Calculations on monoclinic Ge6 Hf1 Si2 Ti1 W2 in C2, no. 5 with PBEsol yield a calculated band gap Eg of 0.0 eV.
With PBEsol+DMFT, we obtain for Mo4W2Si3 in C2 a calculated band gap Eg of 0.0 eV.
With HSE06, we obtain for the (010) surface plane of orthorhombic O4 Pd1 Pt1 Rb2 in Amm2, no. 38 (slab thickness = 12.1 Å) a calculated band gap Eg of 0.0 eV.
With PBEsol, we obtain for the (110) surface plane of tetragonal Hf1 N4 Ti2 Zr1 in P4mm, no. 99 (slab thickness = 4.4 Å) a calculated band gap Eg of 0.0 eV.
With r2SCAN, we obtain for the (110) surface plane of orthorhombic N1 Nb3 Si1 in Cmcm, no. 63 (slab thickness = 12.5 Å) a calculated band gap Eg of 0.0 eV.
Calculations on the (010) surface plane of orthorhombic Br3 Cs1 in Pnma, no. 62 (slab thickness = 9.8 Å) with r2SCAN yield a calculated band gap Eg of 2.4 eV.
Calculations on monoclinic Pb3 Se2 Sn1 Te2 in Cm, no. 8 with HSE06 yield a calculated band gap Eg of 0.8 eV.
With HSE06, we obtain for the (11-20) surface of Sc4PtCu2Al in R-3m (6.9 Å film) a calculated band gap Eg of 0.0 eV.
With HISS+SOC, we obtain for the (110) surface of Ga2SnTe in I-42d (8.7 Å film) a calculated band gap Eg of 1.0 eV.
With r2SCAN, we obtain for monoclinic Ag1 Ca5 in C2/m, no. 12 a calculated band gap Eg of 0.0 eV.
As measured, O4 Sn3 (phase not stated) has an optical gap of 2.62 eV (hydrothermally grown microspheres). Calculations on the (100) surface plane of orthorhombic O4 Sn3 in Pbam, no. 55 (slab thickness = 14.6 Å) with HSE06 yield a calculated band gap Eg of 1.6 eV.
Calculations on tetragonal Al4 Mg1 Pd5 in P4/mmm, no. 123 with rev-vdW-DF2 yield a calculated band gap Eg of 0.0 eV.
With HSE06, we obtain for monoclinic Ge3 Mg2 Pb1 Se8 Sn2 in C2/m, no. 12 a calculated band gap Eg of 0.3 eV.
Calculations on a (110) surface slab of Ca1 La1 S2 (~12 Å thick ({100} of the parent cubic lattice), outermost Ca replaced by Pb) with HSEsol yield a calculated band gap Eg of 0.0 eV.
With HSE06, we obtain for the (010) surface plane of monoclinic As3 Sn1 Zn2 in Cc, no. 9 (slab thickness = 6.1 Å) a calculated band gap Eg of 0.0 eV.
Calculations on the (110) surface plane of tetragonal Al2 Fe1 Sc1 in P4/mmm, no. 123 (slab thickness = 8.3 Å) with PBEsol yield a calculated band gap Eg of 0.0 eV.
With rVV10, we obtain for an isolated sheet of trigonal Co1 Mn2 O6 in P-31m, no. 162 (1L nanosheet) a calculated band gap Eg of 0.0 eV.
Calculations on orthorhombic Co1 Cu8 in Immm, no. 71 with HSE06 yield a calculated band gap Eg of 0.0 eV.
Calculations on orthorhombic C1 Ge1 Si6 in Cmm2, no. 35 with PBEsol yield a calculated band gap Eg of 0.0 eV.
Calculations on the (100) surface of Sc2Mn2CSi2 in I4/mmm (7.5 Å film) with HSE06 yield a calculated band gap Eg of 0.0 eV.
With r2SCAN, we obtain for the (001) surface of Sc3Ir2Ga4 in C2/m (13.9 Å film) a calculated band gap Eg of 0.0 eV.
Calculations on the (11-20) surface of MgSc2Se in R-3m (5.4 Å film) with r2SCAN+D3(BJ)-ATM yield a calculated band gap Eg of 0.0 eV.
With PBEsol, we obtain for monoclinic Cd2 Mg1 Te8 Zn5 in Cm, no. 8 a calculated band gap Eg of 1.1 eV.
Calculations on LiCdInTeSe2 in P1 with HSE06 yield a calculated band gap Eg of 2.0 eV.